Formula, Space group, Theory, Result
ScMoC2, P63/mmc, DFT-PBEsol, density 6.32 g/cm³; energy above competing phases -8 meV/atom; states at Fermi level 0.67 per eV per atom
BiRhTe, P213, DFT-r2SCAN, volume 23.6 Å³/atom